According to HSE06 ΔSCF on r2SCAN geometries, Te at the O position (Te_O) in alpha-quartz SiO2 (space group P3221, No. 154) (charge 0, atom: O with 2 Si at 1.61 to 1.62 Å, 4.9 Å from the defect) (remark: such values missed their lab check) has an E_B(O 1s) − E_B(O 1s, perfect crystal) of -0.17 eV.
At the r2SCAN ΔSCF on HSE06 geometries level, an O atom (bonded to 1 Ga at 1.96 Å, 2 Zn at 1.98 to 2.12 Å and 1 In at 2.09 Å; 2.9 Å from the defect's centre; 2.8 Å into the amorphous InGaZnO4 from the interface) at an O vacancy with added 2 F (charge 0; 2.0 Å into the amorphous InGaZnO4 from the interface) in a stack of amorphous SiO2 on an amorphous InGaZnO4 substrate (structural model 2) (remark: atoms' shifts narrowly missed their lab check; one small model of the interface) shows an O 1s BE shift vs. the same atom without the defect of -0.41 eV.